{"compound": "molybdenum disilicide", "space_group": "I4/mmm", "system": "solute Cu atoms, rich limits from the elemental reference phases or the onset of spontaneous vacancy formation, neglecting secondary compound phases", "method": "DFT (r2SCAN)", "remark": "not checked against measurements; may not be converged with the cell's size; this route is in doubt", "activation energy for interstitial diffusion at equilibrium under Mo-rich conditions, referenced to the most stable site [eV]": 5.75, "activation energy for interstitial diffusion at equilibrium under Si-rich conditions, referenced to the most stable site [eV]": 5.05}
{"compound": "TaSi2", "space_group": "P6222", "system": "dissolved Ru, rich limits set by the pure elements or spontaneous vacancies, ignoring other compounds", "method": "RPBE on r2SCAN geometries", "remark": "not checked against measurements", "activation energy for interstitial diffusion at equilibrium under Ta-rich conditions, referenced to the most stable site [eV]": 3.93, "activation energy for interstitial diffusion at equilibrium under Si-rich conditions, referenced to the most stable site [eV]": 5.22}
{"compound": "tantalum carbide", "space_group": "Fm-3m", "system": "solute Cu atoms, rich limits from the elemental reference phases or the onset of spontaneous vacancy formation, neglecting secondary compound phases", "method": "PBEsol on r2SCAN geometries", "remark": "not checked against measurements", "activation energy for interstitial diffusion at equilibrium under Ta-rich conditions, referenced to the most stable site [eV]": 6.18, "activation energy for interstitial diffusion at equilibrium under C-rich conditions, referenced to the most stable site [eV]": 5.94}
{"compound": "ditungsten carbide", "space_group": "P-31m", "system": "solute Ni atoms, rich limits from the elemental reference phases or the onset of spontaneous vacancy formation, neglecting secondary compound phases", "method": "optB86b-vdW on r2SCAN geometries", "remark": "not checked against measurements", "activation energy for interstitial diffusion at equilibrium under W-rich conditions, referenced to the most stable site [eV]": 3.73, "activation energy for interstitial diffusion at equilibrium under C-rich conditions, referenced to the most stable site [eV]": 3.81}
{"compound": "tungsten disilicide", "space_group": "I4/mmm", "system": "solute Mg atoms, rich limits from the elemental reference phases or the onset of spontaneous vacancy formation, neglecting secondary compound phases", "method": "RPBE on r2SCAN geometries", "remark": "not checked against measurements; may not be converged with the cell's size; this route is in doubt", "activation energy for interstitial diffusion at equilibrium under W-rich conditions, referenced to the most stable site [eV]": 8.17, "activation energy for interstitial diffusion at equilibrium under Si-rich conditions, referenced to the most stable site [eV]": 7.72}
{"compound": "TiN", "space_group": "Fm-3m", "system": "dissolved Zn, rich limits set by the pure elements or spontaneous vacancies, ignoring other compounds", "method": "RPBE on r2SCAN geometries", "remark": "not checked against measurements", "activation energy for interstitial diffusion at equilibrium under Ti-rich conditions, referenced to the most stable site [eV]": 7.21, "activation energy for interstitial diffusion at equilibrium under N-rich conditions, referenced to the most stable site [eV]": 8.97}